{"compound": "K3IO", "space_group": "Pm-3m", "method": "HSE06@PBE", "calculated band-gap energy [eV]": 2.59}